Simulation summary

AlGaN$_2$ (P3m1), (11$\bar{2}$0) face, 7.9 Å thick film / PBE (remark: doubtful: it includes the strain energy of another functional's geometry) / E$_{surf}$: 2.02 J m⁻²